Simulation summary

[r2SCAN] Ca-Mg-Pd compound CaMg₂Pd₃ in #123: 400–700 nm absorption cross section per volume of a sphere in water in the small-particle limit = 33 μm²/μm³, 700–1350 nm absorption cross section per volume of a sphere in water in the small-particle limit = 3.9 μm²/μm³
[r2SCAN] Y-Ni-Ga compound Y₂NiGa₂ in #12: 400–700 nm absorption cross section per volume of a sphere in water in the small-particle limit = 21 μm²/μm³, 700–1350 nm absorption cross section per volume of a sphere in water in the small-particle limit = 6.2 μm²/μm³